DFT results

rev-vdW-DF2 predicts that SiH₃ adsorbed on the N(CH₃)₂-precovered Si-terminated TaSi₂(101̄2) surface (3.9 N(CH₃)₂/nm²) (in-plane cell area 1.53 nm²) (remark: the surface itself rearranges; the layer rearranges into a higher form than its reference, and a lower one may exist) has a q_ads (Bader) of -0.60 e, a work function shift upon adsorption of 0.12 eV and an ω_max of the adsorbate (harmonic) of 2062 1/cm. DFT-r2SCAN predicts that Ge-substituted InAlP₂ (P-4m2, 3.12% of Al atoms replaced, dopant density 3.4×10²⁰ cm⁻³) (non-SOC calculation, ordered alloy host at its undoped r2SCAN lattice constants, periodic neutral impurity array) (remark: not checked against measurements) has a relative conduction band velocity at EF assuming one electron per dopant (doped over undoped, with the dopant-array band-folding correction) of 1, a Bloch character of the unfolded conduction band at the filling level for one electron per dopant atom of 94 %, a Ge contribution to the conduction band at the energy reached by filling it with one electron per dopant of 3.3 % and a site-projected conduction-band weight (replaced atom, before doping, at the level reached with one electron per dopant) of 0.6 %. r2SCAN molecular dynamics predicts that the recoil ejection of HfF from the surface of initially bare amorphous HfO2, then modified (added HF: 0.8 per nm²) (kick along the outward normal to the group HfF as a whole, which has 5 Hf-O bonds to the surface and whose Hf lies 2.00 Å below the highest atom, 1.19 nm² cell at 0 K, one trajectory after a recoil of 27.29 eV, the departing fragment being the kicked atoms with any ligands that hung on them, less any that have broken away) (remark: a learned potential made the glass) has a backward pull on the departing fragment at 220.3 fs of 1.45 eV/Å, a backward pull on the departing fragment at 245.8 fs of -0.52 eV/Å and a backward pull on the departing fragment at 272.8 fs of 4.09 eV/Å. PBEsol + non-self-consistent spin-orbit coupling on rescaled r2SCAN geometries gives a free-standing 1.28 nm diameter [110] nanowire of Al₃Hf [I4/mmm] (D022, Al₃₁Hf₁₁ per repeat unit (42 atoms), T = 300 K, conduction along the nanowire axis) (remark: not checked against measurements) a ballistic conductance Gb of 5.58 G₀, an area-specific ballistic conductance G_bal/A of 0.337 ×10¹⁵ S/m², a ratio of ballistic conductance per cross-sectional area to that of the bulk of 0.738 and a relative conductivity σ/σ_bulk (constant-τ approximation, same τ for both) of 0.289. LC-ωPBE-D3(BJ)/SMD//B3LYP-D4 gives the aqueous cleavage of the Si-O bond of Si(OSiH3)3-OH (a cluster model of SiO2) by F⁻ with NH4⁺ (3 further explicit waters, etchant at 1 mol/L, its parts already together, associative path) (remark: this method missed its lab check; the change with temperature is unreliable) a lg(k/s⁻¹) per bond from Eyring theory at 80 °C and c(preassociated etchant) = 1 mol/L of 1.3. rev-vdW-DF2 predicts that the band of the bend of OH bonded to Hf and Si (one mode per cell) at the reacting site after the step Ga-O-H* + HfCl4 → Ga-O-HfCl3* + HCl (earlier: GaMe3 binds at O-H and loses Me as CH4, then H2O replaces the grafted group's Me with OH, releasing CH4 (twice)) on hydroxylated α-cristobalite SiO₂(101) (single silanols, 4.9 OH/nm²) (in-plane cell area of 1.6 nm²) (remark: such values missed their lab check in r2SCAN+rVV10; the product may have lower forms) has a band position (harmonic approximation) of 1043 1/cm. DFT-HSE06 predicts that a defect pair of beryllium at the silicon position and scandium at the silicon position in 4H-SiC (4H polytype, charge -2, spin 1/2, on the hexagonal site of Si and the quasi-cubic site of Si, about Cs symmetry, nucleus: C with 3 Si at 1.84 Å and 1 Be at 1.87 Å, 2.93 Å from the atom with the most spin, mean of 2 alike) has an isotropic ¹³C hyperfine coupling constant of 14.4 MHz, a ¹³C anisotropic hyperfine parameter b (A∥ = a + 2b) of 3.61 MHz, a net spin within the atom's Voronoi cell of 0.033 electrons, a PAW-sphere s spin population of the atom of 0.003 electrons and an integrated p spin density inside the atomic PAW sphere of 0.019 electrons. HSE06-D3(BJ)//r2SCAN+rVV10 with a ωB97M-V cluster correction gives the reaction Si-N-H* + Ti(NMe2)4 → Si-N-Ti(NMe2)3* + HNMe2 (next cycle's ligand exchange; following N-H* + SiCl4 → N-SiCl3* + HCl and then N-SiCl3* + NH3 → N-SiCl2(NH2)* + HCl and then N-SiCl2(NH2)* + NH3 → N-SiCl(NH2)2* + HCl and then N-SiCl(NH2)2* + NH3 → N-Si(NH2)3* + HCl; the grafted Si is bonded to one NH of the surface) on β-phase Si₃N₄(0001) at coverages of 6.0 NH₂ nm⁻² and 6.0 NH nm⁻² (in-plane supercell area of 1.50 nm²) (remark: r2SCAN+rVV10 missed its lab check on barriers) an intrinsic activation energy (adsorbed state to transition state) of 0.80 eV, a barrier height measured from the separated reactants of 0.05 eV and a reverse activation barrier Ea,r with respect to the adsorbed products of 0.42 eV. harmonic transition-state theory on r2SCAN+rVV10//rev-vdW-DF2 predicts that Mo((CH₃)₃CN)2(N(CH₃)₂)2* → Mo((CH₃)₃CN)2(CH₃NCH₂)(N(CH₃)₂)* + H* on Mo(321) with 5.4 CO/nm² preadsorbed (in-plane cell area 1.67 nm²) (remark: the same calculation in rev-vdW-DF2 missed its lab check on clean surfaces' barriers; the barrier may be far too high, as the path may not begin at the reactant's lowest pose; may be too fast, as any rise to the separated fragments isn't counted) has a lg(k_fwd/s⁻¹) at 200 °C of 2.0, a lg(k_fwd/s⁻¹) at 300 °C of 3.7, a lg(k_fwd/s⁻¹) at 400 °C of 5.0 and a log10(sr) at 300 °C, with sr the reactive sticking coefficient without blocking by the layer of 0.0. harmonic transition-state theory on RPBE//rev-vdW-DF2 predicts that Si(CH₃)₂(a) → SiCH₃(a) + CH₃(a) on the platinum (111) surface has a lg(k_fwd/s⁻¹) at 200 °C of 6.6, a lg(k_fwd/s⁻¹) at 300 °C of 7.6, a lg(k_fwd/s⁻¹) at 400 °C of 8.2 and a log10 kb (s⁻¹ per site, unit coverages) at 300 °C of 3.9. r2SCAN on HSE06 geometries gives Cu on Y's site in cubic Y2O3 [Ia-3] (charge +2, spin 1, on the Y site with 6 O at a mean 2.28 Å, about C1 symmetry, nucleus: O with 1 Cu at 1.90 Å and 3 Y at 2.30 to 2.51 Å, 2.94 Å from the atom with the most spin) (remark: a lower, rearranged state exists) a quadrupolar coupling constant χ of oxygen-17 of -6.84 MHz and a net spin within the atom's Voronoi cell of 0.049 electrons. HSE06 on r2SCAN geometries predicts that an O atom (bonded to 3 In and 1 Zn; 3.22 Å from the defect) at an O vacancy (charge +2; the missing O was bonded to 3 In; nearest metals In at 2.1 Å, In at 2.1 Å, In at 2.7 Å, Zn at 3.0 Å and In at 3.8 Å) in amorphous oxide of In and Zn in the atomic ratio 5:1 (remark: such values missed their lab check; a learned potential made the glass) has a ¹⁷O NMR quadrupolar coupling parameter C_Q of 1.64 MHz. harmonic transition-state theory on RPBE//rev-vdW-DF2 gives bond scission in Si₃H₈* giving SiH₃SiHSiH₃* + H* on Si-terminated tetragonal WSi₂(112) after adsorption of an additional 14.5 Si atoms nm⁻² (in-plane cell area 1.24 nm²) (remark: the surface itself rearranges; the layer rearranges into a lower form than its reference; an adsorbed state may be short-lived; the search may have missed a lower arrangement of the layer; the reactant is unbound in this method, so this means little) a lg(k_fwd/s⁻¹) at 200 °C of 7.7, a lg(k_fwd/s⁻¹) at 300 °C of 8.4 and a lg(k_fwd/s⁻¹) at 400 °C of 9.0. HSE06 on r2SCAN geometries predicts that an O atom (bonded to 4 In; 3.86 Å from the defect) at interstitial H (charge -1; as a hydroxyl; nearest metals Ga at 2.3 Å, In at 2.4 Å, In at 2.5 Å, In at 2.7 Å and In at 2.8 Å) in amorphous oxide of In and Ga in the atomic ratio 2:1 (remark: such values missed their lab check; a learned potential made the glass; it may ionize in a larger cell; metals trap two of the electrons, and in HSE06 such forms are almost never as stable as charge +1) has a ¹⁷O NMR quadrupolar coupling parameter C_Q of 3.58 MHz. HSE06 ΔSCF predicts that an N atom (bonded to 1 H at 1.02 Å and 2 Si at 1.70 to 1.73 Å; 0.5 Å from the defect's centre; 0.1 Å into the amorphous Si3N4 from the interface) at an N dangling bond (backed by two Si) with added H (charge +2; 0.1 Å into the amorphous Si3N4 from the interface) in a stack of Si3N4 on Si(001) (remark: atoms' shifts narrowly missed their lab check; one small model of the interface; includes a wider rearrangement of the stack) has a N 1s core-level shift relative to the same atom in the defect-free structure of 0.75 eV. HSE06 on r2SCAN geometries predicts that an O atom (bonded to 4 In; 2.28 Å from the defect) at an O vacancy (charge +2; the missing O was bonded to 4 In; nearest metals In at 2.2 Å, In at 2.4 Å, In at 2.7 Å, In at 2.8 Å and In at 3.5 Å) in a-InGaZnO (In:Ga:Zn = 10:1:1) (remark: such values missed their lab check; a learned potential made the glass; the sign means little, as η is near 1) has a ¹⁷O NMR quadrupolar coupling parameter C_Q of -1.81 MHz. transition-state theory on HSE06//r2SCAN+rVV10 with r2SCAN+rVV10's prefactor gives a single Ag adatom on monolayer 1T-HfS2 (remark: the same calculation in r2SCAN+rVV10 missed its lab check on barriers; the program warned about an electronic state; may depend on the cell and k-mesh; only a scale, as the barrier is under 3 kT) a surface-diffusion hop rate per path, lowest-barrier direction, 250 °C of 7.1e+10 s⁻¹ and a surface-diffusion hop rate per path, lowest-barrier direction, 400 °C of 1.4e+11 s⁻¹. DFT-r2SCAN gives an Mo atom dissolved interstitially in amorphous Na₂Si₂O₅ (total cell charge +3, mean over cells of the lowest-energy site) (remark: this method missed its lab check; a learned potential made the glass) a nearest-neighbour distance from Mo of 2.05 Å. HSE06 on r2SCAN geometries gives Ge (Fd-3m) doped with 1.56 at.% substitutional Mg (6.8×10²⁰ cm⁻³) (periodic neutral impurities, r2SCAN lattice of the undoped host, spin-orbit coupling neglected, conduction band minimum taken at the L point) (remark: not checked against measurements; the band is ill-defined at some k-points) an unfolded spectral weight at the Fermi level of 61 %, a Mg-derived fraction of the band at the Fermi level EF of 2.6 % and a percentage contribution of the replaced atom to the undoped band at the Fermi level of 1.6 %. DD-r2SCAN gives platinum at the zirconium position in m-ZrO₂ (M_tot = 0 μ_B at q = -2, M_tot = 1 μ_B at q = -3) (remark: one charge is never the lowest (negative U); from an extrapolated curve; such values missed their lab check) an E_rel (q = -3, from the q = -2 geometry) of 1.29 eV and a dimensionless Huang–Rhys coupling constant S for the defect relaxing in charge state -3 from its charge -2 geometry of 30. HSE06 (relaxed in HSE06) gives missing oxygen atom in amorphous In-Ti oxide with an In-to-Ti atomic ratio of 5:1 (remark: a learned potential made the glass; probably too shallow; leaves out levels buried in the valence band; some of its traps are shallow in r2SCAN, and may ionise in a larger cell) a standard deviation over sites of the occupied Kohn-Sham defect level, charge 0 of 0.37 eV. HSE06 on r2SCAN geometries gives a Zn atom (bonded to 4 O; 2.77 Å from the defect) at an O vacancy (charge +2; the missing O was bonded to 1 Ga and 3 Zn; nearest metals Ga at 2.1 Å, Zn at 2.7 Å, Zn at 2.8 Å, Zn at 2.9 Å and Ga at 3.2 Å) in amorphous oxide of Ga and Zn in the atomic ratio 1:1 (remark: such values missed their lab check; a learned potential made the glass; includes a lasting rearrangement of the glass) a QCC C_Q for Zn-67 of -18.6 MHz. DFT-HSE06 gives a defect pair of antimony at the tin position and zinc at the tin position in cassiterite (SnO₂) (charge 0, spin 1/2, about Cs symmetry, nucleus: Zn with 6 O at 2.05 to 2.27 Å, part of the defect, 2.27 Å from the atom with the most spin) (remark: the isotropic part lacks core polarization) an a_iso(⁶⁷Zn) of -4.83 MHz and a ⁶⁷Zn dipolar hyperfine coupling T (A∥ = a_iso + 2T) of -0.19 MHz. RPBE gives a near-interface Ge dangling bond with three Ge back-bonds at GeO₂/Ge(111) (1.0 Å into the Ge from interface 1, total charge 0, reaction: Ge• + H2 → Ge-H + H) (remark: one path at one site in one model; may include a change elsewhere in the stack; not checked against measurements) an energy of the separated products relative to the separated reactants of 1.81 eV.